Simulation summary

Compound & Symmetry & Case & Theory & Result \\
\hline
Ru$_2$ReYSi$_2$ & Cmmm, orthorhombic & uniaxial strain ε = -1% along [100] & DFT-PBE & ΔE vs. the undeformed cell 1.416 meV per atom; stress along the uniaxial loading direction (positive for tension) -2.509 GPa \\
tetragonal TiBaO$_3$ & P4mm, tetragonal & biaxial ε$_∥$ = +2%, (110) plane & DFT-PBEsol & ΔE vs. the undeformed cell 7.915 meV per atom; mean in-plane normal stress in the tension-positive convention 5.122 GPa \\